First-principles data

Crystal & System & Theory & Remark & Result \\
\hline
amorphous InGaZnO4 with 6.9 OH per nm² & surface Ga atom (bonded to 5 O; 4.4 Å below the adsorbate-free surface's top heavy atom) beside intact adsorbed Pt(MeCp)Me3, coverage 0.86 per nm² & PBEsol ΔSCF on r2SCAN+rVV10 geometries & its lab check passed, but had no case like this; one small patch, and a learned potential made the glass; the surface is metastable, as it has a lower form; partly dissociated, with a bond stretched by over 18%; a bond of the surface opens & Ga 2p3/2 core-level shift with respect to the substrate line 0.29 eV \\
GaN(0001) with OH (θ = 3/4) and H$_2$O (θ = 1/4) coadsorbed on separate top-layer Ga atoms & surface Ga atom (bonded to 3 N, and to Cl of the adsorbate; 1.9 Å below the adsorbate-free surface's top heavy atom) beside reacted SiMe3Cl (split into C3H10OSi (with OH from the slab, with no bond to the surface) and Cl (on Ga)), coverage 0.95 per nm² & HSE06 ΔSCF on r2SCAN+rVV10 geometries & its lab check passed, but had no case like this; the slab has an unscreened polarization field; the surface is metastable, as it has a lower form; the slab's own field lowers the top's lines by roughly 0.2 eV against the substrate's; other products may be lower & Ga 2p3/2 core-level shift with respect to the substrate line 0.11 eV \\
clean β-Ga$_2$O$_3$(010) surface & surface Ga atom (bonded to 3 O, and to O of the adsorbate; 0.2 Å below the adsorbate-free surface's top heavy atom) beside intact adsorbed MeOH, coverage 0.73 per nm² & r2SCAN ΔSCF on r2SCAN+rVV10 geometries & its lab check passed, but had no case like this; the surface is metastable, as it has a lower form & Ga 2p3/2 core-level shift with respect to the substrate line -0.16 eV; Ga 2p3/2 core-level shift excluding final-state screening, relative to the same line of the substrate -0.24 eV; final-state (screening) contribution to the Ga 2p3/2 binding energy shift from the substrate line 0.08 eV \\
bare GaAs(110) & surface Ga atom (bonded to 3 As, and to S of the adsorbate; 0.4 Å below the adsorbate-free surface's top heavy atom) beside intact adsorbed H2S, coverage 0.74 per nm² & HSE06 ΔSCF on r2SCAN+rVV10 geometries & its lab check passed, but had no case like this & Ga 2p3/2 core-level shift with respect to the substrate line 0.13 eV \\